Computed values

In the lab, Al2S3 (P61) shows a cohesive energy of 4.59 eV per atom (heats of formation). In the lab, Al2S3 (wurtzite) shows a density of 2550 kg/m³. When aluminium sulphide in P-31m (non-spin-polarized) is calculated with r2SCAN+rVV10, the density is 2.44 g/cm³ and the cohesive energy is 4.56 eV/atom. We ran r2SCAN+rVV10 on NiSi$_2$Sb in P-3 and found that its density is 5.27 g/cm³, its energy above competing phases is 79 meV/atom, its cohesive energy is 4.53 eV/atom and its states at Fermi level is 0.30 per eV per atom. Experiment gives NaVSe2 (R-3m) a density of 4.63 g/cm³ (type II, NaCrS2 type, 300 K, X-ray density, X-ray diffraction). When NaVSe$_2$ in R-3m is calculated with r2SCAN+rVV10, the density is 4.67 g/cm³, the energy above competing phases is -39 meV/atom and the cohesive energy is 4.02 eV/atom. When Heusler Co$_2$ZnGe is calculated with DFT (r2SCAN), the density is 9.22 g/cm³, the energy above competing phases is 50 meV/atom, the cohesive energy is 3.73 eV/atom and the states at Fermi level is 0.34 per eV per atom. We ran r2SCAN+rVV10 on Ti2WO7 in P21 and found that its density is 5.95 g/cm³, its energy above competing phases is 21 meV/atom and its cohesive energy is 6.76 eV/atom. We ran DFT (r2SCAN) on WCuSi$_2$ in P4/mmm and found that its density is 9.51 g/cm³, its energy above competing phases is 307 meV/atom, its cohesive energy is 5.23 eV/atom and its states at Fermi level is 0.42 per eV per atom. When LaCu$_2$Au$_4$ in P2$_1$/c is calculated with DFT (r2SCAN), the density is 13.57 g/cm³, the energy above competing phases is 37 meV/atom, the cohesive energy is 4.07 eV/atom and the states at Fermi level is 0.38 per eV per atom. When GaHf2O4 in P1 is calculated with DFT (r2SCAN), the density is 9.05 g/cm³, the energy above competing phases is 87 meV/atom, the cohesive energy is 7.02 eV/atom and the states at Fermi level is 0.03 per eV per atom.